First-principles data

Formula & Space group & Method & Remark & Photon energy at which the direct absorption coefficient reaches 1 μm⁻¹ [eV] & Computed excess of the optical onset over the energy gap [eV] & Photon energy at which the direct absorption coefficient reaches 10 μm⁻¹ [eV] & α$_{dir}$(589 nm) [per μm] & Photovoltaic efficiency limit of a 0.5 μm film from direct optical transitions [%] \\
\hline
KPbInF$_{6}$ & #74 & r²SCAN shifted to the HSE06 gap & - & 5.65 & 0.54 & 5.99 & 0.00 & 0.0 \\
strontium aluminate & #4 & r²SCAN shifted to the HSE06 gap & - & 6.60 & 0.65 & 7.25 & 0.00 & 0.0 \\
Cs2CdZrS4 & Fddd & r²SCAN+rVV10 shifted to the HSE06 gap & - & 4.31 & 0.36 & 4.42 & 0.00 & 0.0 \\
Ba$_{2}$CaSe$_{3}$ & #164 & r²SCAN+rVV10 shifted to the HSE06 gap & - & 3.18 & 0.48 & 3.35 & 0.00 & 2.4 \\
Ba$_{2}$MgFe$_{2}$B$_{2}$P$_{4}$O$_{18}$ & #1 & r²SCAN+U shifted to the HSE06 gap & - & 5.28 & 1.33 & 6.91 & 0.00 & 0.0 \\
C$_{14}$H$_{10}$N$_{6}$O$_{4}$Zn & #9 & r²SCAN+rVV10 shifted to the HSE06 gap & - & 4.46 & 0.02 & 4.54 & 0.00 & 0.0 \\
Mn$_{3}$(AsO$_{4}$)(OH)$_{4}$ & #62 & r²SCAN+U shifted to the HSE06 gap & - & 3.02 & 0.04 & 3.39 & 0.00 & 3.5 \\
FeH$_{2}$Cl$_{2}$ & #66 & r²SCAN+U+rVV10 shifted to the HSE06 gap & - & 3.82 & 0.24 & 5.07 & 0.00 & 0.3 \\
CuMgPdF$_{6}$ & #102 & r²SCAN shifted to the HSE06 gap & - & 3.59 & 0.17 & 4.19 & 0.00 & 0.7 \\
SrPb$_{2}$Br$_{6}$·5H$_{2}$O & #15 & r²SCAN shifted to the HSE06 gap + SOC & - & 3.79 & 0.09 & 3.89 & 0.00 & 0.3 \\
Ca$_{2}$MnCl$_{6}$ & #58 & r²SCAN+U+rVV10 shifted to the HSE06 gap & - & 6.36 & 0.82 & 6.78 & 0.00 & 0.0 \\
(H3O)FeMo2O8·2H2O & P1 & r²SCAN+U+rVV10 shifted to the HSE06 gap & - & 4.29 & 0.37 & 4.52 & 0.00 & 0.0 \\
KMgUBr$_{6}$ & #163 & r²SCAN+U shifted to the HSE06 gap & - & 3.06 & 0.00 & 3.62 & 0.00 & 3.6 \\
Na$_{2}$ErBiS$_{4}$ & #10 & r²SCAN shifted to the HSE06 gap & 4f levels left out & 3.06 & 0.30 & 3.60 & 0.00 & 3.9 \\
LiAgMnCl4 & Imma & r²SCAN+U shifted to the HSE06 gap & - & 4.73 & 0.35 & 5.53 & 0.00 & 0.0 \\
RbAcS$_{2}$ & #166 & r²SCAN+rVV10 shifted to the HSE06 gap & - & 3.87 & 0.12 & 4.03 & 0.00 & 0.1 \\
Cs$_{3}$CoBr$_{5}$ & #140 & r²SCAN+U+rVV10 shifted to the HSE06 gap & - & 4.13 & 0.08 & 5.12 & 0.00 & 0.0 \\
Y$_{4}$Ga$_{2}$O$_{9}$ & #14 & r²SCAN shifted to the HSE06 gap & - & 5.44 & 0.11 & 6.24 & 0.00 & 0.0 \\
C9H6OS & Pc & r²SCAN+rVV10 shifted to the HSE06 gap & - & 3.53 & 0.00 & 3.66 & 0.00 & 1.1 \\
Ac2O2(O2) & C2/m & r²SCAN shifted to the HSE06 gap & - & 5.34 & 0.32 & 6.07 & 0.00 & 0.0 \\
CsS$_{2}$AtO$_{8}$ & #12 & r²SCAN shifted to the HSE06 gap & - & 4.38 & 0.42 & 4.63 & 0.00 & 0.0 \\
Cu3(OH)2F4 & P21/c & r²SCAN shifted to the HSE06 gap & - & 4.77 & 0.22 & 4.87 & 0.00 & 0.0 \\
HfVO$_{4}$ & #13 & r²SCAN+U shifted to the HSE06 gap & - & 3.14 & 0.35 & 4.75 & 0.00 & 3.0 \\
Mn$_{4}$Ta$_{2}$O$_{9}$ & #165 & r²SCAN+U shifted to the HSE06 gap & - & 4.20 & 0.08 & 4.53 & 0.00 & 0.0 \\